DFT (r2SCAN) predicts that off-center Cl on Rh's site in RhSi (space group Pnma) (remark: not checked against measurements; may depend on the cell's size) has a ΔE_f relative to the most stable Cl site (Rh-rich limit set by E_f = 0 for a native defect) of 4.53 eV, a ΔE_f relative to the most stable Cl site (Si-rich limit set by E_f = 0 for a native defect) of 0.00 eV and a formation energy above that of the most favorable Cl site, for chemical potentials at the middle of their allowed range of 1.42 eV.
DFT (PBEsol) predicts that h-BN-like bulk Al0.75Sc0.25N (layers kept flat) with 18.8% of the cations replaced by Ca and 6.25% of the N atoms removed for charge compensation (fully relaxed, single Al27Sc12Ca9N45 SQS) (remark: not checked against measurements) has a unit-cell parameter a of 3.546 Å and a unit-cell dimension along the c axis of 4.367 Å.
r²SCAN-D4//ωB97X-D3(BJ) predicts that the gas-phase dissociative electron attachment e⁻ + FeCl(CO) → Fe(CO)⁻ + Cl (remark: not checked against measurements) has a reaction threshold energy from thermochemistry at 0 K of 3.96 eV.
r²SCAN ΔSCF on r²SCAN+rVV10 geometries predicts that a C atom (in a molecule with no bond to the surface; bonded to N and 2 C; C-N 1.36 Å, C-C 1.39 to 1.41 Å) of intact adsorbed benzotriazole on amorphous SiO2 surface with Si-CH3 species at an areal density of 4.1 nm⁻² (coverage 0.69 × 10¹⁴ cm⁻²) (remark: its lab check passed, but had no case like this; one small patch, and a learned potential made the glass) has a C 1s core-level binding energy (CLBE, from the surface's pre-adsorption vacuum level, aligned to one measured peak) of 290.48 eV.
scalar-relativistic r²SCAN predicts that a two-atom system of uncharged Ne and Sb in free space (for the lowest state found, signed by the polarity of the antimony end) has a dipole moment with the atoms 1.8 Å apart of -2.30 D, a dipole moment with the atoms 2 Å apart of -2.06 D, a dipole moment with the atoms 2.2 Å apart of -1.57 D, a dipole moment with the atoms 2.4 Å apart of -1.12 D, a dipole moment with the atoms 2.6 Å apart of -0.78 D and a dipole moment with the atoms 2.8 Å apart of -0.52 D.
HSE06 on r²SCAN geometries gives a Ga atom (bonded to 4 O; 2.55 Å from the defect) at interstitial H (charge -1; as H on metal; nearest metals In at 1.8 Å, Ga at 1.9 Å, Ga at 2.5 Å, Ga at 2.8 Å and In at 3.8 Å) in amorphous InGaZnO4 (cooled at 3 K/ps) (remark: such values missed their lab check; a learned potential made the glass; usually not the lowest form at this charge; includes a lasting rearrangement of the glass) a gallium-71 quadrupolar coupling C_Q of 28.1 MHz.
DFT (r2SCAN) predicts that polar Pca2₁ ZrO2 containing Y on 18.8% of cation sites together with compensating O-site vacancies on 4.69% of O sites (zero stress, single Zr26Y6O61 SQS, single domain, axis 1 ∥ long axis, axis 3 ∥ P (fluorite reference)) (remark: not checked against measurements; the polar phase is strongly distorted; a more distorted form of the stress-free polar phase is lower) has a C44 of 63 GPa, a C55 of 53 GPa and a C66 of 73 GPa.
B2GP-PLYP-D3(BJ)//ωB97X-D3(BJ) gives gaseous Zr(NMe2)(OH)3 (name: (dimethylamido)trihydroxozirconium) (remark: not checked against measurements) a vertical ionisation energy (VIE) of 8.04 eV and an IE_ad of 7.36 eV.
r²SCAN + Boltzmann transport with a constant relaxation time predicts that Li2AgPb (space group F-43m) (r2SCAN structure) (remark: this method missed its lab check on Hall coefficients for a constant mean free path) has an ordinary low-field Hall coefficient R_H at 295 K (negative for electrons) of 2.44 ×10⁻¹⁰ m³/C.
r²SCAN+rVV10 gives tetragonal P42/nmc Hf0.5Zr0.5O2 with Er substituting 18.8% of the cation sites and charge-compensating vacancies on 4.69% of the O sites (fully relaxed, single Hf13Zr13Er6O61 SQS) (remark: the tetragonal cell is distorted, and is tetragonal only on average; nearer to cubic than to tetragonal) a cell volume normalised by the number of cation sites of 33.69 Å^3.
LAK on r²SCAN geometries predicts that a Ga atom (neighbours O at 1.82, 1.85 and 1.86 Å; H at 1.67 Å; nearest metal Ga at 3.07 Å; 1.67 Å from the defect) at an O vacancy holding one H (charge 0; as H on metal; the missing O was bonded to 3 Ga; nearest metals Ga at 1.8 Å, Ga at 1.9 Å, Ga at 2.8 Å, Ga at 2.9 Å and Zn at 3.4 Å) in amorphous Ga-Zn oxide (Ga:Zn = 5:1) (remark: a learned potential made the glass; the structure isn't a minimum in HSE06; this form is never the stable one in HSE06) has a l = 0 component of the spin population in the atom's PAW augmentation sphere of 0.020 electrons, a p component of the local spin magnetization in the PAW sphere of 0.034 electrons and a d-projected spin population within the atomic PAW sphere of 0.004 electrons.
r²SCAN+rVV10 gives Zn and Si co-doped wurtzite AlN (8.33% and 8.33% of cation sites, respectively) ((0001) film under 0% biaxial strain, one quasirandom Al40Zn4Si4N48 supercell, lowest of the unconstrained polarization-reversal paths found, 48 f.u. reversed) a V/N_cation at the transition state of 21.09 Å^3, an axial ratio c/a at the transition state of 1.634 and a calculated E_g (at the transition state) of 3.57 eV.
r²SCAN-D4//ωB97X-D3(BJ) gives the gas-phase dissociative electron attachment e⁻ + AlF3(PMe3) → AlF3⁻ + PMe3 (remark: not checked against measurements) a reaction threshold energy from thermochemistry at 0 K of 0.53 eV.
HSE06-D3(BJ)//r²SCAN+rVV10 gives tetrakis(dimethylamido)hafnium adsorbed on a full inhibitor layer of (dimethylamino)trimethylsilane (bound by SiMe3(NMe2) + H* → SiC3H9* + C2H7N; 3.4 per nm²) on amorphous TiO2 with 4.1 OH per 100 Å² of surface (in-plane cell area 1.46 nm²) (remark: not checked against measurements; one patch of a glass that a learned potential made) a molecular adsorption energy, E(surface + molecule) − E(surface) − E(molecule) of -0.71 eV.
transition-state theory on optB88-vdW//r²SCAN+rVV10 predicts that bis(cyclopentadienyl)cobalt adsorbed on a full inhibitor layer of (dimethylamino)trimethylsilane (bound by SiMe3(NMe2) → SiC5H14N* + ½ H2; 2.0 per nm²), less one molecule per cell, on bare Co(0001) (1.47 nm² cell, gas at 10 Pa) (remark: not checked against measurements; with estimated vibrations) has a log10 of the equilibrium site occupancy (fraction of sites) by the intact molecule at 250 °C, neglecting reactions of -0.4.
harmonic transition-state theory on r²SCAN+rVV10//rev-vdW-DF2 gives CH2CCHCH* + O* -> CH2CCHC* + OH* on Rh (111) (remark: the same calculation in rev-vdW-DF2 missed its lab check on barriers; the slab's lower magnetic state isn't used) a common logarithm of the rate constant of the forward reaction in s⁻¹ per site, at 200 °C and unit coverages of -0.6, a common logarithm of the rate constant of the forward reaction in s⁻¹ per site, at 300 °C and unit coverages of 1.9, a common logarithm of the rate constant of the forward reaction in s⁻¹ per site, at 400 °C and unit coverages of 3.6 and a log10 of the reverse rate constant in s⁻¹ at 300 °C, per site at unit coverages of 3.4.
ωB97M-V/C-PCM//B3LYP-D4 gives the aqueous cleavage of the Si-O bond of SiH(SiH3)2-OH (a cluster model of silicon) by HF with H3O⁺ (associative mechanism, 3 additional explicit waters, preformed etchant complex at 1 mol/L) (remark: this method missed its lab check; the change with temperature is unreliable) a log₁₀(k_TST/s⁻¹) per bond (80 °C, [preassociated etchant] = 1 M) of 4.6.
r²SCAN+rVV10 gives TiCl4 adsorbed on fluorinated bixbyite In2O3(111), with 3.4 bridging F per nm² (coverage 0.56 per nm², intact) (remark: a bond of the surface opens) a deformation energy of the substrate of 3.71 eV, an adsorbate strain energy (distortion/interaction analysis) of 2.58 eV, an interaction energy of adsorbate and substrate frozen in their adsorbed geometries of -8.47 eV, a nonlocal dispersion contribution to the adsorption energy of -0.53 eV, a ΔZPE of adsorption of 0.03 eV and a highest harmonic wavenumber of the adsorbate of 572 cm⁻¹.
r²SCAN+rVV10 predicts that Nb_4 cluster supported on a WSe2 monolayer (lowest-energy structure found, unreacted with the surface) (remark: this method missed its lab check) has an energy released per atom when isolated adatoms aggregate into the cluster (positive if exothermic) of 2.06 eV, an E_detach (one atom to an isolated adatom) of 3.08 eV, an energy per atom relative to the bulk metal of 3.01 eV, an average energy per atom needed to remove all atoms of the cluster from the surface to vacuum as free atoms of 3.75 eV and a splitting energy into 2-atom + 2-atom adsorbed clusters of 4.29 eV.
r²SCAN ΔSCF gives an O atom (neighbours In at 2.13 Å (which has 6 O), In at 2.17 Å (5 O), In at 2.18 Å (5 O), In at 2.24 Å (5 O)) in non-crystalline In-Zn oxide of metal composition In:Zn = 2:1 (defect-free quenched configuration #2) (remark: not checked against measurements; a learned potential made the glass) an oxygen 1s core-level binding energy minus its mean value in the film without defects of -0.10 eV.
HISS predicts that an O vacancy near the interface of amorphous Al2O3 on bixbyite In2O3(001) (2.4 Å into the bixbyite In2O3 from interface 1) (remark: one site in one model; the same calculation in HSE06 missed its lab check) has a +2/0 ionization level above the VBM of bixbyite In2O3 of 3.45 eV.
DFT (r2SCAN) gives an interstitial tungsten atom (W_i) in cubic CaF2 (remark: the spin is unsure; a lower state may be missing) an unpaired-spin count for q = +4 of 2, an unpaired-spin count for q = +3 of 1, an unpaired-spin count for q = +2 of 0.0, an unpaired-spin count for q = +1 of 1, an unpaired-spin count for q = 0 of 0.0 and a local magnetic moment on the W atom in charge state +4, within its PAW sphere of 1.72 μ_B.
ωB97M-V//r²SCAN+rVV10 gives the reaction Mg(C5H5)2(g) → MgC5H5* + C5H5* (dissociative adsorption; MgC5H5 goes to the In atom and C5H5 to the P atom) at two top atoms that surface each other across a trough (bare In and bare P) on clean InP(110) (1.47 nm² cell) (remark: r2SCAN+rVV10 missed its lab check on barriers; a lower path may exist) an activation energy from an intermediate of 1.73 eV, a TS energy vs. separated reactants of 0.47 eV, a reverse activation energy from an intermediate of 0.32 eV and an energetic span of the reaction path (largest rise from any state to a later one) of 1.73 eV.
DFT (LDA) gives orthorhombic Pca2₁ HfO2 with Zr on 50% of cation sites, the dopants ordered in consecutive neighbouring cation planes perpendicular to the polar phase's a axis (mechanically free Hf16Zr16O64 cell, single-domain switching, spacer layers turning polar and polar layers nonpolar) (remark: not checked against measurements; another path to the same state is lower) a polarization switching barrier of 145.7 meV per formula unit.